Simulation summary

compound & symmetry & system & theory & result \\
\hline
Ca$_2$AlSbO$_6$ & #14 & p-type carriers & r2SCAN+SOC & maximum power factor per unit relaxation time (PF/τ) at 300 K 17 ×10¹⁰ W/(m K² s); maximum power factor per unit relaxation time (PF/τ) at 600 K 33 ×10¹⁰ W/(m K² s); maximum power factor per unit relaxation time (PF/τ) at 900 K 37 ×10¹⁰ W/(m K² s) \\
PdGaCrO6 & P42nm & at 600 K & r2SCAN & phonon thermal conductivity in the a direction inside one 100 nm grain 5.4 W/(m·K); lattice thermal conductivity along the b axis within a single 100 nm grain 5.4 W/(m·K); lattice contribution to the thermal conductivity along c within one grain of size 100 nm 6.0 W/(m·K) \\
Ba3Cd2Sb4 & C2/m & - & HSE06+SOC & undoped electrical conductivity over relaxation time along the best-conducting direction at 300 K 14 ×10¹⁸ per Ω m s; undoped electrical conductivity over relaxation time along the best-conducting direction at 600 K 21 ×10¹⁸ per Ω m s; undoped electrical conductivity over relaxation time along the best-conducting direction at 900 K 27 ×10¹⁸ per Ω m s; undoped conductivity-to-relaxation-time ratio in the second most conductive principal direction at 300 K 11 ×10¹⁸ per Ω m s; undoped conductivity-to-relaxation-time ratio in the second most conductive principal direction at 600 K 16 ×10¹⁸ per Ω m s; undoped conductivity-to-relaxation-time ratio in the second most conductive principal direction at 900 K 20 ×10¹⁸ per Ω m s \\
AlSiP$_3$ & #62 & for T = 300 K & r2SCAN & lattice contribution to the thermal conductivity 11 W/(m·K); isotopically pure κ$_{ph}$ 11 W/(m·K); lattice thermal conductivity κ$_L$ for 100 nm grains 6.6 W/(m·K); phonon thermal diffusivity D$_{ph}$ 5.9 mm²/s; isochoric volumetric heat capacity 1.92 MJ/(m³ K); C$_v$-weighted anharmonic phonon linewidth as % of frequency 0.73 \\